the gas-phase dissociative ionization e⁻ + MoCl3(NCMe) → MoCl2(NCMe) + Cl⁺ + 2 e⁻, NCMe: acetonitrile / ωB97M-V//ωB97X-D3(BJ) (remark: not checked against measurements) / thermodynamic threshold energy at 0 K: 16.11 eV
gas-phase dissociative electron attachment e⁻ + Ru(Me-amd) → Ru⁻ + Me-amd, Me-amd: N,N'-dimethylacetamidinato / ωB97M-V//ωB97X-D3(BJ) (remark: not checked against measurements; a ground state's spin is unsure; an atom's spin-orbit lowering may be too small) / thermodynamic threshold energy at 0 K: 2.03 eV
dissociative electron attachment to gas-phase PtF₆ yielding PtF₅⁻ + F / B2GP-PLYP-D3(BJ)//ωB97X-D3(BJ) (remark: not checked against measurements) / thermodynamic threshold energy at 0 K: -3.51 eV
gas-phase dissociative ionization e⁻ + Zr(CH2Ph)Cl3 → ZrCl3 + CH2Ph⁺ + 2 e⁻ / B2GP-PLYP-D3(BJ)//ωB97X-D3(BJ) (remark: not checked against measurements) / thermodynamic threshold energy at 0 K: 10.00 eV
gas-phase dissociative attachment (e + NHBr → H + NBr⁻, anion made up of weakly associated fragments) / B2GP-PLYP-D3(BJ)//ωB97X-D3(BJ) (remark: not checked against measurements) / thermodynamic threshold energy at 0 K: 2.06 eV
the gas-phase dissociative ionization e⁻ + CH3I → CH3⁺ + I + 2 e⁻ / ωB97M-V//ωB97X-D3(BJ) / thermodynamic threshold energy at 0 K: 12.05 eV
gas-phase RuH(CO)₂⁺ production via e⁻ + RuH(CO)₃ → RuH(CO)₂⁺ + CO + 2e⁻ / B2GP-PLYP-D3(BJ)//ωB97X-D3(BJ) (remark: not checked against measurements) / thermodynamic threshold energy at 0 K: 9.11 eV
gas-phase dissociative electron attachment e⁻ + SiMe3(NMe2) → SiMe2(NMe2) + CH3⁻ / B2GP-PLYP-D3(BJ)//ωB97X-D3(BJ) (remark: not checked against measurements) / thermodynamic threshold energy at 0 K: 3.82 eV
gas-phase dissociative ionization e⁻ + CH2=C=CH2 → CH2C≡CH + H⁺ + 2 e⁻, parent molecule: allene / CCSD(T)//ωB97X-D3(BJ) / thermodynamic threshold energy at 0 K: 17.45 eV
gas-phase dissociative ionization e⁻ + AuCl(PMe3) → AuCl⁺ + PMe3 + 2 e⁻ / B2GP-PLYP-D3(BJ)//ωB97X-D3(BJ) (remark: not checked against measurements) / thermodynamic threshold energy at 0 K: 13.69 eV
appearance of Cl⁺ from gaseous MoOCl(OH) under electron impact (co-products: MoO(OH) + 2 e⁻) / CCSD(T)//ωB97X-D3(BJ) (remark: not checked against measurements; some of this molecule's thresholds have a large triples correction) / thermodynamic threshold energy at 0 K: 17.17 eV
dipolar dissociation (DD) channel e⁻ + VO(NH₂)₃ → [NH₂]⁻ + [VO(NH₂)₂]⁺ + e⁻ (gas phase) / B2GP-PLYP-D3(BJ)//ωB97X-D3(BJ) (remark: not checked against measurements) / thermodynamic threshold energy at 0 K: 10.08 eV
the gas-phase dissociative electron attachment e⁻ + GeO(OH) → Ge(OH) + O⁻ / B2GP-PLYP-D3(BJ)//ωB97X-D3(BJ) (remark: not checked against measurements) / thermodynamic threshold energy at 0 K: 2.56 eV
the gas-phase dissociative electron attachment e⁻ + InPhCl2 → InPhCl + Cl⁻ / r²SCAN-D4//ωB97X-D3(BJ) (remark: not checked against measurements) / thermodynamic threshold energy at 0 K: 0.32 eV
electron-impact dissociative attachment of CrO₂F gas forming CrO₂ and F⁻ / B2GP-PLYP-D3(BJ)//ωB97X-D3(BJ) (remark: not checked against measurements; the double hybrid and the other functionals disagree; spin-contaminated) / thermodynamic threshold energy at 0 K: -0.02 eV
dissociative electron attachment to gas-phase SeH(SiH₃) producing SeH⁻ and SiH₃ / ωB97M-V//ωB97X-D3(BJ) (remark: not checked against measurements) / thermodynamic threshold energy at 0 K: 1.14 eV
gas-phase dissociative electron attachment e⁻ + MoO2Cl(NMe2) → MoO2(NMe2)⁻ + Cl / r²SCAN-D4//ωB97X-D3(BJ) (remark: not checked against measurements) / thermodynamic threshold energy at 0 K: 3.16 eV
the gas-phase ion-pair formation e⁻ + AlMe2(OiPr) → AlMe2⁺ + OiPr⁻ + e⁻ / ωB97M-V//ωB97X-D3(BJ) (remark: not checked against measurements) / thermodynamic threshold energy at 0 K: 9.40 eV
appearance of F⁺ from gaseous CF₂Cl₂ under electron impact (co-products: CFCl₂ + 2 e⁻) / B2GP-PLYP-D3(BJ)//ωB97X-D3(BJ) (remark: this method's mean absolute error is over its lab check's limit) / thermodynamic threshold energy at 0 K: 22.15 eV
the gas-phase dissociative ionization e⁻ + Mo(C2H4)(CO)2 → Mo(CO)2 + C2H4⁺ + 2 e⁻ / r²SCAN-D4//ωB97X-D3(BJ) (remark: not checked against measurements; a ground state's spin is unsure) / thermodynamic threshold energy at 0 K: 12.16 eV
gas-phase ion-pair formation e⁻ + SnMeBr3 → SnBr3⁻ + CH3⁺ + e⁻ / ωB97M-V//ωB97X-D3(BJ) (remark: not checked against measurements) / thermodynamic threshold energy at 0 K: 8.51 eV
e + SnCl₂I₂ → I + SnCl₂I+ + 2e (dissociative ionization, gas phase) / r²SCAN-D4//ωB97X-D3(BJ) (remark: not checked against measurements) / thermodynamic threshold energy at 0 K: 10.64 eV
gas-phase dissociative electron attachment e⁻ + PEt2 → PEt⁻ + C2H5 / r²SCAN-D4//ωB97X-D3(BJ) (remark: not checked against measurements) / thermodynamic threshold energy at 0 K: 1.88 eV
gas-phase DEA pathway from Ge(SH)₃ to the fragment anion SH⁻ and its neutral counterpart Ge(SH)₂ / ωB97M-V//ωB97X-D3(BJ) (remark: not checked against measurements) / thermodynamic threshold energy at 0 K: -0.98 eV